Simulation summary

formula; symmetry; functional; remark; CB to CB+1 separation ΔE at the CBM k-point [eV]; minimum interband spacing to the next-higher band over near-edge electron states [eV]
Li2O; Fm-3m; r2SCAN meta-GGA; or more; 5.00; 5.00